Simulation summary

bare monoclinic HfO2(001), N atom (bonded to 3 H, and to Hf of the surface; donating an H bond to O) of intact adsorbed NH3, coverage 0.95 per nm² by HSE06 ΔSCF on r2SCAN+rVV10 geometries (remark: its lab check passed, but had no case like this; the surface is metastable, as it has a lower form) -> BE(N 1s) relative to E_vac of the surface prior to adsorption (single-line experimental calibration) 406.07 eV